At the GGA-PBEsol level, substitutional W on the Mn site in full-Heusler MnCo₂Sn (1 in 8) shows a density of states within about 0.4 eV of the Fermi level of 0.474 states/eV per atom, a spin polarisation near the Fermi level of 25.41 %, a net spin moment of the cell of 39 μB and a largest spin moment on one atom of 3.273 μB.
At the HSE level, neutral interstitial Te in SnTe₂ (tin ditelluride) (No. 164) (27-atom cell) (remark: doubtful: the cell, or its vacuum, may be too small for this result) shows a density of states within about 0.4 eV of the Fermi level of 0.429 states/eV per atom.
According to HSEsol, a neutral Ni-on-vanadium antisite defect in VNiGa (No. 107) (27-atom cell) has a density of states within about 0.4 eV of the Fermi level of 0.519 states/eV per atom.
According to BEEF-vdW, a neutral Al-on-Ti antisite defect (site 1 of 2) in Al₄Ti₃C₆ (No. 166) (52-atom cell) has a density of states within about 0.4 eV of the Fermi level of 0.189 states/eV per atom.
According to r²SCAN, substitutional Ta on the Rh site in L12 NbRh₃ (3.7% Ta) has a density of states within about 0.4 eV of the Fermi level of 0.605 states/eV per atom.
At the r²SCAN level, a neutral Mg-on-Ge antisite defect (site 1 of 3) in Sr₂MgPd₃Ge₄ (No. 115) (30-atom cell) shows a density of states within about 0.4 eV of the Fermi level of 0.447 states/eV per atom.
At the GGA-PBEsol level, substitutional Sr on the Np site in NpSi₃ (No. 123) (1 in 8) shows a density of states within about 0.4 eV of the Fermi level of 1.089 states/eV per atom, a spin polarisation near the Fermi level of 9.21 % and a largest spin moment on one atom of 2.512 μB.
According to r2SCAN+rVV10+SOC, a neutral Cu-on-Mg antisite defect (next to 5 Cu and 3 Ir) in Mg₃IrCu₂ (No. 164) (48-atom cell) has a density of states within about 0.4 eV of the Fermi level of 0.312 states/eV per atom.
At the HSE level, substitutional As on the Ni site in L12 trinickel silicide (1 in 24) shows a density of states within about 0.4 eV of the Fermi level of 0.363 states/eV per atom.
At the r2SCAN+rVV10 level, a neutral Ir monovacancy (site 1 of 2) in Hf₂FeIr₂CuGa₂ (No. 115) (32-atom cell) shows a density of states within about 0.4 eV of the Fermi level of 0.488 states/eV per atom, a spin polarisation near the Fermi level of 8.15 %, a net spin moment of the cell of 2.998 μB and a largest spin moment on one atom of 1.381 μB.
At the r2SCAN+rVV10 level, a neutral S monovacancy (next to 2 Mo and 1 V) in Mo₃VS₄Te₄ (No. 44) (24-atom cell) shows a density of states within about 0.4 eV of the Fermi level of 0.234 states/eV per atom.
According to N12, a neutral P monovacancy (next to 2 La and 4 Y) in LaYP₂ (No. 123) (32-atom cell) has a density of states within about 0.4 eV of the Fermi level of 0.269 states/eV per atom.
According to r2SCAN+SOC, a neutral Zn monovacancy in W₂Rh₃Zn (No. 123) (24-atom cell) has a density of states within about 0.4 eV of the Fermi level of 0.656 states/eV per atom.
At the TM level, substitutional In on the Zn site in Hf₃Pd₂CuZn₃ (No. 189) (16.7% In) shows a density of states within about 0.4 eV of the Fermi level of 0.569 states/eV per atom.
According to HSE, the neutral H interstitial in CoNi₃Ge₂Si₂ (No. 38) (32-atom cell) has a density of states within about 0.4 eV of the Fermi level of 0.133 states/eV per atom.
At the GGA-PBEsol level, a neutral Ni vacancy in YNiZnSi2 (I-4m2) (25-atom cell) shows a density of states within about 0.4 eV of the Fermi level of 0.260 states/eV per atom.
At the GGA-PBEsol level, neutral interstitial Zr in Zr₃Ti₄As₄ (No. 71) (33-atom cell) shows a density of states within about 0.4 eV of the Fermi level of 0.608 states/eV per atom.
At the r2SCAN+SOC level, substitutional Cd on the Zn site in Ca₂Ag₅Zn₂ (No. 123) (1 in 8) shows a density of states within about 0.4 eV of the Fermi level of 0.366 states/eV per atom.
At the HSE level, MgMoRh₂ (No. 123) shows a density of states within about 0.4 eV of the Fermi level of 0.528 states/eV per atom.
According to SG4, SrMg2Ag9 (C2/m) has a density of states within about 0.4 eV of the Fermi level of 0.338 states/eV per atom.
At the TM level, substitutional Au on the Zn site in Mg₃Cu₂Zn₂P₄ (No. 164) (1 in 8) shows a density of states within about 0.4 eV of the Fermi level of 0.089 states/eV per atom.
According to HSE, a neutral Ge monovacancy (4-fold site) in La₂HfRh₄Ge₃ (No. 115) (30-atom cell) has a density of states within about 0.4 eV of the Fermi level of 0.367 states/eV per atom.
According to r²SCAN, a neutral O interstitial in AmCl3 (P63/m) (24-atom cell) (remark: doubtful: the cell isn't fully relaxed) has a density of states within about 0.4 eV of the Fermi level of 0.607 states/eV per atom, a spin polarisation near the Fermi level of 100 %, a net spin moment of the cell of 34 μB and a largest spin moment on one atom of 5.874 μB.
According to GGA-PBEsol, Ta₈Ga (No. 71) has a density of states within about 0.4 eV of the Fermi level of 0.924 states/eV per atom.